First-principles data

Within WC, ZrCrN2 (P4/mmm) is found to have a calculated band gap of 0.00 eV.
Sc2AlN3 (I4/mmm) (under biaxial strain of +2.4% in the (110) plane) was studied in PBE (remark: without LO-TO splitting), where its highest zone-center phonon frequency equals 659 cm⁻¹.